DFT results

r2SCAN+rVV10 gives a Pt atom (bonded to 4 C, and to 2 Ru and Al of the surface) of intact adsorbed Pt(MeCp)Me3 on clean RuAl(110) slab (adsorption density 1.00 nm⁻²) (remark: partly dissociated, with a bond stretched by over 18%; at best metastable, as a reacted form is lower) a min. Pt-C bond distance of 2.09 Å, a maximum Pt–C bond length of 2.28 Å, a shortest Pt–Ru bond length to the surface of 2.57 Å, a longest Pt–Ru bond length to the surface of 2.86 Å, a Pt–Al bond length to the surface of 2.73 Å and a vertical distance above the highest heavy atom of the adsorbate-free surface of 2.3 Å.
r2SCAN+rVV10 gives a Pt atom (bonded to 7 C) of intact adsorbed Pt(MeCp)Me3 on clean Co(0001) (adsorption density 1.19 nm⁻²) (remark: at best metastable, as a reacted form is lower) a min. Pt-C bond distance of 2.04 Å, a maximum Pt–C bond length of 2.40 Å and a vertical distance above the highest heavy atom of the adsorbate-free surface of 4.4 Å.